{"formula": "monoclinic lanthanum(III) molybdate", "sg": "C2/c", "xc": "hybrid DFT (HSE06)", "total magnetic moment per atom [μB per atom]": 0.00}